DFT results

With PBE, we obtain for trigonal Mg2ZnO3 (P-3m1, No. 164) (uniaxial strain ∥ [0001]: +3%) a CBM effective mass of 0.29 mₑ.